{"formula": "(110) surface of cubic (Fm-3m) ZrO2", "case": "bare, lowest termination found", "xc": "r2SCAN+rVV10", "remark": "not checked against measurements; keeps its phase only while its symmetry is held", "surface energy [J/m²]": 1.76}
{"formula": "(100) surface of brookite (Pbca) TiO2", "case": "long axis a, bare, lowest termination found", "xc": "r2SCAN+rVV10", "remark": "not checked against measurements", "surface energy [J/m²]": 1.37}
{"formula": "(010) surface of non-polar orthorhombic (Pbcn) HfO2", "case": "with water at a chemical potential of -1.0 eV from a free molecule's energy at 0 K, lowest termination found", "xc": "r2SCAN+rVV10", "remark": "not checked against measurements", "surface energy [J/m²]": 1.74, "water coverage [H2O per nm²]": 0}
{"formula": "the (201) surface of antipolar orthorhombic (Pbca) Hf0.5Zr0.5O2", "case": "long axis a, with water at a chemical potential of -1.0 eV from a free molecule's energy at 0 K, lowest termination found", "xc": "r2SCAN+rVV10", "remark": "not checked against measurements", "surface energy [J/m²]": 1.88, "water coverage [H2O per nm²]": 0}